Computed values

The vacancy-Sr pair (V$_\text{O}$–Sr$_\text{La}$) in A-type La$_2$O$_3$ (charge 0, spin 1/2, on the O site with 6 La at a mean 2.73 Å, about Cs symmetry, nucleus: La with 7 O at 2.35 to 2.73 Å, 3.82 Å from the atom with the most spin, mean of 2 alike) was studied in DD-PBE0 on HSE06 geometries, where its net unpaired spin inside the atomic Voronoi polyhedron equals 0.001 electrons.
Within r²SCAN ΔSCF on r²SCAN+rVV10 geometries, a surface O atom (bonded to 2 Hf, and to Zr of the adsorbate; 0.2 Å above the adsorbate-free surface's top heavy atom) beside intact adsorbed ZrCl4 on bare monoclinic-phase HfO$_2$ (001) substrate (adsorbed at an areal density of 0.95/nm²) (remark: its lab check passed, but had no case like this; the surface is metastable, as it has a lower form; partly dissociated, with a bond stretched by over 18%; a bond of the surface opens) is found to have an O 1s core ionization energy (relative to the vacuum level of the surface with no adsorbate, calibrated using one experimental peak) of 536.09 eV, an O 1s binding energy shift relative to the substrate peak of 0.05 eV, an O 1s CLS in the initial-state approximation, relative to the substrate peak of -0.01 eV and a screening component of the substrate-referenced oxygen 1s binding-energy shift of 0.06 eV.
Within HSE06 on r²SCAN geometries, P on C's site at the C core of the basal 30° Shockley partial in SiC (P63mc) (4H polytype, Burgers vector 1/3⟨1-100⟩, line along ⟨11-20⟩, glide plane (0001), core structure: glide set, with its core atoms paired along the line, one defect per 12.3 Å of line) (remark: the same calculation in r2SCAN missed its lab check in Si) is found to have a defect–dislocation binding energy at E$_F$ = E$_V$ + 0.46 eV, positive for attraction of 1.29 eV and a defect–dislocation binding energy at E$_F$ = E$_V$ + 2.39 eV, positive for attraction of 1.77 eV.
Within r²SCAN+rVV10//rev-vdW-DF2, Ti(CH3)Cp2 adsorbed on N/Ti-terminated TiN(100) (remark: the same calculation in rev-vdW-DF2 missed its lab check) is found to have an energy of formation from Ti(s), CH$_4$(g) and H$_2$(g) of 10.54 eV.
A free-standing 1.86 nm thick (110) film of CoSi (P213) (36 atomic layers, both faces Si-terminated and cut 0.58 Å above the next Co/Si layer) was studied in RPBE on rescaled r²SCAN geometries (remark: functionals differ widely on its moments), where its electronic density of states at the Fermi energy, N(E$_F$) equals 0.457 states/(eV atom).
Within ωB97M-V//r²SCAN+rVV10, the reaction Cd* + F* + Sn(acac)2(g) → Cd(acac)* + SnF(acac)(g) at a top Cd atom (originally bonded to 7 F) on (111) CdF$_2$ surface (A = 1.50 nm² per surface cell) (remark: not checked against measurements) is found to have a reaction energy of the ligand's uptake of -0.22 eV.
Within rev-vdW-DF2, the reaction Mo((CH3)3CN)2Cl2* → Mo((CH3)3CN)2Cl* + Cl* on Mo(110) precovered with 5.7 CH3 per nm² (lateral cell area: 1.75 nm²) (remark: this method missed its lab check on clean surfaces' barriers; a ligand has nearly left the adsorbed molecule; the saddle has no imaginary mode on a rigid slab) is found to have an activation energy from the adsorbed reactant of 0.22 eV.
Within PBEsol, platinum atoms randomly occupying aluminum lattice sites in Al (Fm$\bar{3}$m, #225) (c = 2.9/100 per lattice site) is found to have a smallest nearest-neighbour separation between platinum atoms of 3.11 angstrom, a shortest Pt–Al distance of 2.63 angstrom and a smallest nearest-neighbour separation between aluminum atoms of 2.68 angstrom.